Computed values

Within harmonic transition-state theory on r2SCAN+rVV10//rev-vdW-DF2, the reaction CO2* → CO* + O* on Si-terminated CoSi2(111) precovered with 3.6 CO per nm² (1.12 nm² cell) (remark: the same calculation in rev-vdW-DF2 missed its lab check on clean surfaces' barriers) is found to have a decadic logarithm of the forward rate coefficient in s⁻¹ at 200 °C of 3.8, a decadic logarithm of the forward rate coefficient in s⁻¹ at 300 °C of 5.6, a decadic logarithm of the forward rate coefficient in s⁻¹ at 400 °C of 6.9 and a log10 of the reverse rate constant in s⁻¹ at 300 °C, per site at unit coverages of 9.9.
the reaction CH<sub>2</sub>C(O)CHC(C)O* + O* → CHC(O)CHC(C)O* + OH* on the Mo(111) surface was studied in harmonic transition-state theory on r2SCAN+rVV10//rev-vdW-DF2 (remark: the same calculation in rev-vdW-DF2 missed its lab check on barriers), where its log10 of the forward rate constant in site⁻¹ s⁻¹ at 200 °C and unit coverages equals -1.0, its log10 of the forward rate constant in site⁻¹ s⁻¹ at 300 °C and unit coverages equals 1.5, its log10 of the forward rate constant in site⁻¹ s⁻¹ at 400 °C and unit coverages equals 3.3 and its log10 of the reverse rate constant in s⁻¹ at 300 °C, per site at unit coverages equals 7.3.
Within harmonic transition-state theory on r2SCAN+rVV10//rev-vdW-DF2, AlH(CH<sub>3</sub>)* → AlH* + CH<sub>3</sub>* on Al/Sc-terminated Al<sub>3</sub>Sc(111) (remark: the same calculation in rev-vdW-DF2 missed its lab check on barriers) is found to have a decadic logarithm of the forward rate coefficient in s⁻¹ at 200 °C of -0.8, a decadic logarithm of the forward rate coefficient in s⁻¹ at 300 °C of 1.5, a decadic logarithm of the forward rate coefficient in s⁻¹ at 400 °C of 3.0 and a log10 of the reverse rate constant in s⁻¹ at 300 °C, per site at unit coverages of 5.4.
the reaction AlH3(N(CH3)3)* → AlH3* + N(CH3)3* on Al-terminated RuAl(100) precovered with 1.9 tmm per nm² (1.07 nm² cell, tmm: trimethylenemethane) was studied in harmonic transition-state theory on RPBE//rev-vdW-DF2 (remark: no saddle was found on the path; may be too fast, as any rise to the separated fragments isn't counted), where its decadic logarithm of the forward rate coefficient in s⁻¹ at 200 °C equals 8.7, its decadic logarithm of the forward rate coefficient in s⁻¹ at 300 °C equals 9.8, its decadic logarithm of the forward rate coefficient in s⁻¹ at 400 °C equals 10.6 and its log10 of the reactive sticking probability at 300 °C, assuming no blocking by the layer equals -0.2.
Ir(C<sub>2</sub>H<sub>4</sub>)<sub>2</sub>(ads) → Ir(C<sub>2</sub>H<sub>4</sub>)(ads) + C<sub>2</sub>H<sub>4</sub>(ads) on Ir(111) was studied in harmonic transition-state theory on optB88-vdW//rev-vdW-DF2 (remark: the same calculation in rev-vdW-DF2 missed its lab check on barriers), where its decadic logarithm of the forward rate coefficient in s⁻¹ at 200 °C equals 9.8, its decadic logarithm of the forward rate coefficient in s⁻¹ at 300 °C equals 10.3, its decadic logarithm of the forward rate coefficient in s⁻¹ at 400 °C equals 10.6 and its log10 of the reverse rate constant in s⁻¹ at 300 °C, per site at unit coverages equals 8.2.
the reaction cyclo[C(CH2CH3)CH2CHCHCHCH]* → PhEt* + H* on Ru(0001) (PhEt: ethylbenzene) was studied in harmonic transition-state theory on optB88-vdW//rev-vdW-DF2 (remark: the same calculation in rev-vdW-DF2 missed its lab check on barriers), where its decadic logarithm of the forward rate coefficient in s⁻¹ at 200 °C equals 9.3, its decadic logarithm of the forward rate coefficient in s⁻¹ at 300 °C equals 10.1, its decadic logarithm of the forward rate coefficient in s⁻¹ at 400 °C equals 10.7 and its log10 of the reverse rate constant in s⁻¹ at 300 °C, per site at unit coverages equals 3.3.
Within harmonic transition-state theory on r2SCAN+rVV10//rev-vdW-DF2, Ru(CO)<sub>2</sub>(a) → Ru(CO)(a) + CO(a) on the (110) face of CsCl-prototype RuSi terminated by both Ru and Si (remark: the same calculation in rev-vdW-DF2 missed its lab check on barriers) is found to have a decadic logarithm of the forward rate coefficient in s⁻¹ at 200 °C of 5.4, a decadic logarithm of the forward rate coefficient in s⁻¹ at 300 °C of 6.7, a decadic logarithm of the forward rate coefficient in s⁻¹ at 400 °C of 7.6 and a log10 of the reverse rate constant in s⁻¹ at 300 °C, per site at unit coverages of 10.2.
Within harmonic transition-state theory on RPBE//rev-vdW-DF2, Ti(NH<sub>2</sub>)(a) → Ti(NH)(a) + H(a) on TiN(100)-N/Ti (remark: the barrier may be too low, as DFT didn't follow the whole path) is found to have a decadic logarithm of the forward rate coefficient in s⁻¹ at 200 °C of 5.0, a decadic logarithm of the forward rate coefficient in s⁻¹ at 300 °C of 6.4, a decadic logarithm of the forward rate coefficient in s⁻¹ at 400 °C of 7.3 and a log10 of the reverse rate constant in s⁻¹ at 300 °C, per site at unit coverages of 9.0.
Within harmonic transition-state theory on rev-vdW-DF2, Al(Me-amd)(C<sub>2</sub>H<sub>5</sub>)* → Al(C<sub>2</sub>H<sub>5</sub>)* + Me-amd* on Al/Ni-terminated NiAl(110) (Me-amd: N,N'-dimethylacetamidinate) (remark: this method missed its lab check on barriers; DFT didn't follow the whole path) is found to have a decadic logarithm of the forward rate coefficient in s⁻¹ at 200 °C of 5.6, a decadic logarithm of the forward rate coefficient in s⁻¹ at 300 °C of 6.6, a decadic logarithm of the forward rate coefficient in s⁻¹ at 400 °C of 7.4 and a log10 of the reverse rate constant in s⁻¹ at 300 °C, per site at unit coverages of 10.3.
Within harmonic transition-state theory on rev-vdW-DF2, the reaction ZrCp2* + H* → Zr(Cp)* + CpH* on Si-terminated ZrSi2(021) (axes c < a < b) (remark: this method missed its lab check on barriers; the path may rise further; only an estimate, as no saddle converged) is found to have a log10 of the forward rate constant in site⁻¹ s⁻¹ at 200 °C and unit coverages of -5.3, a log10 of the forward rate constant in site⁻¹ s⁻¹ at 300 °C and unit coverages of -1.9, a log10 of the forward rate constant in site⁻¹ s⁻¹ at 400 °C and unit coverages of 0.5 and a log10 of the reverse rate constant in s⁻¹ at 300 °C, per site at unit coverages of -2.6.
Within harmonic transition-state theory on rev-vdW-DF2, the TaI<sub>2</sub>* + H* -> TaI* + HI* step on the Al-terminated Al<sub>3</sub>Ta(110) slab (remark: this method missed its lab check on barriers; no saddle, and the path may rise further) is found to have a log10 of the forward rate constant in site⁻¹ s⁻¹ at 200 °C and unit coverages of -7.8, a log10 of the forward rate constant in site⁻¹ s⁻¹ at 300 °C and unit coverages of -4.1, a log10 of the forward rate constant in site⁻¹ s⁻¹ at 400 °C and unit coverages of -1.6 and a log10 of the reverse rate constant in s⁻¹ at 300 °C, per site at unit coverages of 11.8.
Within harmonic transition-state theory on r2SCAN+rVV10//rev-vdW-DF2, the reaction Hhfac* → hfac* + H* on Rh(111) (Hhfac: hexafluoroacetylacetone (enol), hfac: hexafluoroacetylacetonate) (remark: the same calculation in rev-vdW-DF2 missed its lab check on barriers; the slab's lower magnetic state isn't used) is found to have a decadic logarithm of the forward rate coefficient in s⁻¹ at 200 °C of 5.6, a decadic logarithm of the forward rate coefficient in s⁻¹ at 300 °C of 7.0, a decadic logarithm of the forward rate coefficient in s⁻¹ at 400 °C of 7.9, a log10 of the reverse rate constant in s⁻¹ at 300 °C, per site at unit coverages of 4.4 and a log10 of the fraction of gas-phase collisions with the surface that lead to reaction at 300 °C of 0.0.
the reaction Ir(Me-amd)(CO)* → Ir(CO)* + Me-amd* on Si-terminated IrSi(011) (axes b < a < c) (Me-amd: N,N'-dimethylacetamidinate) was studied in harmonic transition-state theory on r2SCAN+rVV10//rev-vdW-DF2 (remark: the same calculation in rev-vdW-DF2 missed its lab check on barriers), where its decadic logarithm of the forward rate coefficient in s⁻¹ at 200 °C equals 5.5, its decadic logarithm of the forward rate coefficient in s⁻¹ at 300 °C equals 6.7, its decadic logarithm of the forward rate coefficient in s⁻¹ at 400 °C equals 7.5 and its log10 of the reverse rate constant in s⁻¹ at 300 °C, per site at unit coverages equals 6.3.
Within harmonic transition-state theory on r2SCAN+rVV10//rev-vdW-DF2, the reaction SiCl* → Cl* + Si* on Si-terminated tetragonal MoSi2(112) precovered with 4.8 Si per nm² (1.24 nm² cell) (remark: the same calculation in rev-vdW-DF2 missed its lab check on clean surfaces' barriers; the barrier may be far too high, as the path may not begin at the reactant's lowest pose; the surface itself rearranges; a lower path, on which other bonds change too, may exist) is found to have a decadic logarithm of the forward rate coefficient in s⁻¹ at 200 °C of -0.3, a decadic logarithm of the forward rate coefficient in s⁻¹ at 300 °C of 2.0 and a decadic logarithm of the forward rate coefficient in s⁻¹ at 400 °C of 3.6.
Within harmonic transition-state theory on rev-vdW-DF2, AlHF(a) → AlH(a) + F(a) on CoAl(110)-Al/Co (remark: this method missed its lab check on barriers) is found to have a decadic logarithm of the forward rate coefficient in s⁻¹ at 200 °C of -3.5, a decadic logarithm of the forward rate coefficient in s⁻¹ at 300 °C of -0.7, a decadic logarithm of the forward rate coefficient in s⁻¹ at 400 °C of 1.3 and a log10 of the reverse rate constant in s⁻¹ at 300 °C, per site at unit coverages of 12.0.
the reaction Pt(CH2)(CH3)(cod)* → Pt(CH3)(cod)* + CH2* on Si-terminated PtSi(011) (axes b < a < c) (cod: 1,5-cyclooctadiene) was studied in harmonic transition-state theory on rev-vdW-DF2 (remark: this method missed its lab check on barriers), where its decadic logarithm of the forward rate coefficient in s⁻¹ at 200 °C equals 3.0, its decadic logarithm of the forward rate coefficient in s⁻¹ at 300 °C equals 4.8, its decadic logarithm of the forward rate coefficient in s⁻¹ at 400 °C equals 6.1 and its log10 of the reverse rate constant in s⁻¹ at 300 °C, per site at unit coverages equals 6.6.